First-principles data

PtPdNi2Si2 (space group P4mm), Al replacing Ni, 1 of 8 replaced by DFT (r2SCAN) => ΔE_sub 1.88 eV
V3C(100) slab (space group Pmmn), thickness t = 4.1 Å by HISS => calculated band-gap energy 0.00 eV
AgCu4Zn5 (space group P4/mmm) by SG4 => average DOS within approximately ±0.2 eV of the Fermi level 0.257 states/eV per atom
ZrSn3SSe7 (space group P1) by r²SCAN+D3(BJ) => calculated HOMO-LUMO energy gap ΔEHL 0.091 eV
ZrIn2Al (space group I4/mmm) by r²SCAN+SOC => average DOS within approximately ±0.4 eV of the Fermi level 0.323 states/eV per atom
Fe13Ir3 (space group P4/mmm) by DFT (LDA) => magnetization M 2.19 Bohr magnetons per atom
Ni4Cu3Al7 (space group Amm2), Zn substituting for Ni (site 3 of 4), 25% Zn by DFT (r2SCAN) => unit-cell parameter a 2.788 Å, b-axis lattice constant 4.157 Å, lattice constant c 31.00 Å, mean distance between the dopant and its 8 nearest neighbours 2.637 Å, ΔV_atom/V_atom 5.267 %
MgLa2HfO6(11-20) slab (space group R-3), thickness t = 5.7 Å by HISS => calculated minimum direct energy gap 5.654 eV